First-principles data

When a neutral tungsten antisite on the molybdenum site (site 1 of 2) in TaWMo2N4 (P2/m, #10) (32-atom cell) is calculated with DFT (r2SCAN), the density of states within about 0.4 eV of the Fermi energy is 0.413 states/eV per atom.
When Pb substituting for In (next to 1 In and 3 Te) in In2TeSe (P63mc) (1 in 16) is calculated with MACE-MPA-0+D3(BJ) (machine-learned potential), the substitution energy E_sub is 0.76 eV.
We ran DFT (PBE) on TaN (P63/mmc) and found that its E_form is -0.93 eV atom⁻¹. Experiment gives TaN (phase not stated) a formation enthalpy of -58.2 kcal/mol, or -1.26 eV/atom (298 K).
We ran DFT (PBE) on a (001)-oriented surface of Pd2Ni3 (Immm, #71) (20.3 Å film) and found that its density of states within about 0.2 eV of the Fermi energy is 1.715 states/eV per atom, its degree of spin polarisation around EF is -80.55 % and its maximum local spin moment is 0.852 μB.
We ran DFT (r2SCAN) on a neutral Ta vacancy in VTaC2 (R-3m) (28-atom cell, from the pure elements) and found that its defect formation enthalpy ΔHf is 4.15 eV.
We ran PET-OMAD-S (machine-learned potential) on RhCuAl4 (I422, #97) and found that its V/N is 14.9 Å³ per atom.
We ran HSE06@PBE on a nitrogen substitutional on oxygen (site 1 of 3) in GeSi3O8 (Cmmm, #65) (1 in 16) and found that its theoretical maximum gap around the Fermi energy is 3.048 eV, its theoretical HOMO-LUMO gap is 2.601 eV, its total magnetic moment per cell is 1 μB and its maximum local spin moment is 0.287 μB.
We ran AM05 on Al3Ga3As4Sb2 (Cm, #8) and found that its average electron effective mass is 0.06 m0.
We ran PBE+D3(BJ) on As4S2Se2Br3Cl (Pm, #6) and found that its theoretical density is 4.583 g/cm³, its mean NN distance is 2.509 angstrom, its lattice parameter along the a axis is 8.041 angstrom, its lattice parameter b is 3.714 angstrom, its cell parameter along the c axis is 9.672 angstrom and its interaxial angle β in the conventional cell is 91.64 °.
When Cd6S4TeSe (C222, #21) is calculated with Stillinger-Weber (force field), the transverse acoustic velocity vT in polycrystalline form is 2.562 km s⁻¹ and the Debye temperature (elastic) is 283.2 K.
When Ge2SnN4 (Pm, #6) is calculated with vdW-DF-cx, the average electron effective mass is 0.19 m0.
We ran SevenNet-l3i5 (machine-learned potential) on a (111)-oriented surface of fcc Ni (10.0 Å film) and found that its γ_surf is 1.95 J/m2. Experiment gives Ni (Fm-3m) a mean surface energy of 2.28 J/m² (crystal-vapor).